Simulation summary

the aqueous cleavage of the Si-F bond of Si(SiH3)3-F (a cluster model of silicon after a halogen's etch) by acid hydrolysis with H3O⁺ (no further explicit waters, etchant at 1 mol/L, direct path with no adduct) was studied in ωB97M-V/SMD//B3LYP-D4 (remark: this method missed its lab check; with so few waters the separated reactants lie too high, so the etchant seems too reactive), where its electronic energy of the reactant complex relative to the isolated reactants equals -14.9 kJ mol⁻¹, its electronic energy of the transition state relative to the separated reactants (Si-O forms, Si-F breaks and H transfer) equals 149.7 kJ/mol and its product complex (PC) electronic energy relative to infinitely separated reactants equals 40.5 kJ mol⁻¹.
Co at the Σ9 (114)[1-10] symmetric tilt grain boundary in bcc W (substituting for W, 2.35 solute atoms per nm²) was studied in DFT (PBEsol) (remark: the functionals differ on the solute's moment), where its Co solute magnetic moment equals 0.00 Bohr magnetons.